1. Ca8Te3SeH8 in C2/m: AM05 (remark: doubtful: it includes the strain energy of another functional's geometry) formation energy -1.09 eV/atom
2. TiAlO3 in R-3: r2SCAN formation energy -3.23 eV/atom
3. PoCl2 in Fm-3m: PBEsol+SOC formation energy -0.51 eV/atom
4. Ba8Cu3Au3Zn2 in Fmm2, Fmm2 configuration, 100% heteroatomic pairs: SG4 (remark: doubtful: it includes the strain energy of another functional's geometry) formation energy -0.24 eV/atom
5. V2WRu3Si3 in Amm2: r2SCAN formation energy -0.41 eV/atom
6. ScIn2YN4 in Pmm2: optB88-vdW (remark: doubtful: it includes the strain energy of another functional's geometry) formation energy -1.05 eV/atom
7. Mg2MnGa3 in R-3m: BEEF-vdW (remark: doubtful: it includes the strain energy of another functional's geometry) formation energy -0.15 eV/atom
8. PdPt2Sb2 in R-3m: SG4 formation energy -0.40 eV/atom
9. SrHfSn2O6 in F-43m: PBEsol formation energy -2.38 eV/atom
10. Pb3SSe2 in C2/m, C2/m atomic arrangement: LAK (remark: doubtful: it includes the strain energy of another functional's geometry) formation energy -0.72 eV/atom
11. Y2SiGe in Amm2: HSE06 (remark: doubtful: it includes the strain energy of another functional's geometry) formation energy -0.96 eV/atom
12. ordered Hf0.5Zr0.5S1.75Se0.25 in P3m1: rev-vdW-DF2 formation energy -1.67 eV/atom